PBE predicts that a neutral interstitial H atom (Hᵢ) in body-centered cubic W (32-atom cell) has a greatest distance moved by any host atom of 0.066 Å.
PBEsol gives a neutral O vacancy (V_O) (next to 2 Zr) in ordered Hf₀.₅Zr₀.₅O₂ [#115] (under -1% of biaxial strain in the (001) plane, 24-atom cell) a greatest distance moved by any host atom of 0.084 Å.
PBEsol gives neutral interstitial Cd (Cdᵢ) in MgCd₂PAs [#156] (30-atom cell) a greatest distance moved by any host atom of 0.696 Å.
PBEsol predicts that neutral interstitial Cs (Csᵢ) in beta-pyrochlore CsOs₂O₆ (36-atom cell) has a greatest distance moved by any host atom of 0.954 Å.
PBE+D3(BJ) gives a neutral interstitial O atom (Oᵢ) in In₃GaTeSe₃ [#156] (32-atom cell) a greatest distance moved by any host atom of 0.610 Å.
PBEsol predicts that a neutral N interstitial in LaAuAl3 [I4mm] (25-atom cell) has a greatest distance moved by any host atom of 0.275 Å.
r²SCAN gives a neutral interstitial H atom (Hᵢ) in Ga₃Al₃As₅Sb [#1] (24-atom cell) a greatest distance moved by any host atom of 0.412 Å.
PBEsol gives neutral interstitial N (Nᵢ) in ordered Ga₀.₂₅Al₀.₇₅N [#156] (under +3% of biaxial strain in the (0001) plane, 32-atom cell) a greatest distance moved by any host atom of 0.765 Å.
PBE gives neutral interstitial Si (Siᵢ) in 4H-SiC (32-atom cell) a greatest distance moved by any host atom of 0.198 Å.
LDA gives a neutral Sr vacancy (V_Sr) (site 2 of 2) in Sr₃ZrTi₂O₉ [#164] (30-atom cell) a greatest distance moved by any host atom of 0.115 Å.
PBE predicts that a neutral interstitial H atom (Hᵢ) in NiS [#131] (32-atom cell) has a greatest distance moved by any host atom of 0.074 Å.
PBEsol predicts that a neutral interstitial F atom (Fᵢ) in Ge₃N₄ [#220] (28-atom cell) has a greatest distance moved by any host atom of 0.268 Å.
PBEsol predicts that a neutral Fe interstitial in KFe2S3 [Cmcm] (24-atom cell) (remark: doubtful) has a greatest distance moved by any host atom of 0.691 Å.
r²SCAN predicts that neutral interstitial Y (Yᵢ) in YTiGe [#129] (24-atom cell) has a greatest distance moved by any host atom of 0.340 Å.
PBE gives a neutral Al interstitial in BaCaAl4 [Pmmm] (24-atom cell) a greatest distance moved by any host atom of 0.906 Å.
r²SCAN predicts that a neutral Si vacancy (site 3 of 4) in Si8CGe7 [P1] (32-atom cell) has a greatest distance moved by any host atom of 0.479 Å.